DFT results

r2SCAN run on Ca2ZrO2 in P4/nmm finished: density = 4.23 g/cm³, energy above competing phases = 117 meV/atom, cohesive energy = 5.57 eV/atom, states at Fermi level = 0.35 per eV per atom
rev-vdW-DF2 run on Bi2Te2S in P-3c1 finished: density = 7.06 g/cm³, energy above competing phases = 13 meV/atom [lab value: Bi2Te2S (tetradymite, R-3m): density 7.3 g/cm³ (natural mineral)]
r2SCAN run on Sr2TaO4 in I4/mmm finished: density = 6.85 g/cm³, energy above competing phases = 88 meV/atom, cohesive energy = 6.34 eV/atom, states at Fermi level = 0.26 per eV per atom
r2SCAN run on MgAgAs-type ErPdSb finished: density = 9.49 g/cm³, energy above competing phases = -165 meV/atom
r2SCAN+rVV10 run on Sr3Bi2Si3S12 in Ia-3d finished: density = 3.94 g/cm³, energy above competing phases = 53 meV/atom, cohesive energy = 4.30 eV/atom
r2SCAN run on BaSrPtGaO2 in P4/nmm finished: density = 7.57 g/cm³, energy above competing phases = 89 meV/atom, cohesive energy = 5.06 eV/atom, states at Fermi level = 0.13 per eV per atom
r2SCAN run on Y5Si4 in P21/c finished: density = 4.37 g/cm³, energy above competing phases = 11 meV/atom, cohesive energy = 5.20 eV/atom, states at Fermi level = 0.44 per eV per atom [lab value: Y5Si4 (phase not stated): density 4.51 g/cm³ (X-ray)]
r2SCAN+D4 run on GeTe2 in P21/c finished: density = 5.22 g/cm³, energy above competing phases = 17 meV/atom